DFT results

Pt(111)/a-ZrO2/Pt(111), Zr atom (bonded to 5 O at 2.01 to 2.46 Å and 1 Pt at 2.67 Å; 2.5 Å into the amorphous ZrO2 from the electrode's outer plane) in a stack; PBEsol ΔSCF on r2SCAN geometries (remark: atoms' shifts narrowly missed their lab check; one small model of the interface; the shift's zero is unsure by a few tenths of an eV); core-level Zr 3d binding-energy shift (relative to the mean line 3 to 5.5 Å from the metal in the amorphous ZrO2): -0.08 eV; initial-state part of the Zr 3d shift (relative to the mean line 3 to 5.5 Å from the metal in the amorphous ZrO2): 0.32 eV; final-state (screening) part of the Zr 3d shift (relative to the mean line 3 to 5.5 Å from the metal in the amorphous ZrO2): -0.40 eV
cluster of 3 Sn atoms on Ru(0001) precovered with 0.25 ML of O at hcp sites in a (2×2) pattern, lowest-energy geometry found, no chemical reaction with the support; RPBE (remark: the same calculation in r2SCAN+rVV10 missed its lab check); binding energy per atom against isolated adatoms (positive if bound): 0.01 eV; energy to detach one atom as an isolated adatom: 0.22 eV; binding energy per atom against free atoms (positive if bound): 3.47 eV